DFT results

C49 titanium disilicide, (131)-oriented surface by r2SCAN meta-GGA => surface energy 1.64 J/m2
Ge₃Te₂Se (P3m1), temperature: 900, bands: hse06, carriers: electrons, doping: 19 by strained cells' stresses (r²SCAN+rVV10) => longitudinal modulus, as AMSET was given it 76 GPa
MgSb₂ (I4₁22) by r²SCAN+rVV10 => magnetic moment 0.00 μB/atom
ordered CdSe₀.₅S₀.₅ (I4̄2d), temperature: 300 by r2SCAN meta-GGA => lattice thermal conductivity along c at 300 K by the Boltzmann equation in r2SCAN 8.03 W/(m K)
indium(II) sulfide (P3̄m1) by HSE06+D3 => formation energy -0.63 eV/atom [measured: InS (Pnnm): formation enthalpy -133.9 kJ/mol (298 K)]
Al2B3 (R-3m) by linear response in r²SCAN => electron-phonon coupling λ 0.49
LiHfS2 (P63/mmc), wavelength: 633, thickness: 10 by r²SCAN, for the best-conducting or the mean polarisation => energy of the lowest plasmon for the best-conducting or the mean polarisation 1.25 eV
Na₂Zn₉Al₈ (R3̄m) by r2SCAN meta-GGA => density 4.41 g/cm³, energy above competing phases 60 meV/atom, cohesive energy 2.32 eV/atom, states at Fermi level 0.32 per eV per atom
TaReNiB₂ (Imm2), (121)-oriented surface, no spin by DFT (PBEsol) => surface energy 3.40 J/m2
NaLiTa2O4 (P-3m1) by r2SCAN meta-GGA => density 9.34 g/cm³, energy above competing phases 10 meV/atom, cohesive energy 6.23 eV/atom
Be₂Zn₇As₆ (P2₁), temperature: 300 by HSE06 hybrid DFT => lattice thermal conductivity along c at 300 K by the Boltzmann equation in HSE06 2.12 W/(m K)
ZnSi₂CN₂ (I4̄m2) by r2SCAN meta-GGA => formation energy -0.66 eV/atom
Na₃Sm₄BiRh₅Ta₃O₂₄ (P2₁/m) by HSE06 hybrid DFT (remark: 4f levels left out) => calculated least direct gap 2.24 eV
AgHg₂GaTe₄ (Pmn2₁) by Boltzmann equation in r²SCAN+rVV10 => share of the lattice thermal conductivity that is tunnelling between modes at 300 K by the Boltzmann equation in r2SCAN 21.23 %, ratio of the best direction's lattice thermal conductivity to the worst's at 300 K by the Boltzmann equation in r2SCAN 1.39, lattice thermal conductivity in its worst direction at 300 K by the Boltzmann equation in r2SCAN 0.37 W/(m K), mean width of the phonons, as a share of their frequency, at 300 K by the Boltzmann equation in r2SCAN 6.82 %, mean lattice thermal conductivity in r2SCAN with dispersion forces at 300 K 0.46 W/(m K)
ordered Mg₀.₅Cd₀.₅Te (P4̄m2) by HSEsol (remark: without LO-TO splitting) => highest zone-center phonon 260 cm-1
1T-niobium(IV) telluride (P3̄m1) by vdW-DF-cx => density 7.51 g/cm³, energy above competing phases 44 meV/atom, states at Fermi level 0.71 per eV per atom [measured: NbTe2 (hexagonal): density 7.62 g/cm³]
ordered Sn₀.₅Si₀.₅O₂ (Cmcm) by r2SCAN meta-GGA => shear modulus 73 GPa, Young's modulus 181 GPa
ordered W₀.₅Mo₀.₅Te₂ (P6̄m2) by r²SCAN+rVV10 => formation energy -0.19 eV/atom
aluminium titanate (Cm) by HSE06 hybrid DFT => calculated band gap 4.72 eV
Ag2MgSiTe4 (Pmn21) by r2SCAN meta-GGA => lattice thermal conductivity along a at 300 K by the Boltzmann equation in r2SCAN 0.99 W/(m K), lattice thermal conductivity along b at 300 K by the Boltzmann equation in r2SCAN 0.78 W/(m K), lattice thermal conductivity along c at 300 K by the Boltzmann equation in r2SCAN 0.88 W/(m K), free path beyond which half of the heat is carried at 300 K by the Boltzmann equation in r2SCAN 56.6 nm, mean lattice thermal conductivity with one isotope of each element at 300 K by the Boltzmann equation in r2SCAN 0.90 W/(m K), share of the heat-carrying phonons' scattering that is by four-phonon collisions in r2SCAN at 300 K 25 %
Fe₃Cu (Fm3̄m), (100)-oriented surface by r2SCAN meta-GGA => surface energy 2.27 J/m2
PdS2 (P21/c) by r²SCAN+rVV10 => formation energy -0.34 eV/atom [measured: PdS2 (Pbca): formation enthalpy -19 kcal/mol, or -0.275 eV/atom]
1T-platinum(IV) sulfide, carriers: holes by PBEsol, with the gap widened to HSE06's => electronic permittivity with the gap widened to HSE06's 13.8, static permittivity with the gap widened to HSE06's 14.9
CaAl2 (P6/mmm) by r²SCAN, for the best-conducting or the mean polarisation => energy of the lowest plasmon for the best-conducting or the mean polarisation 13.26 eV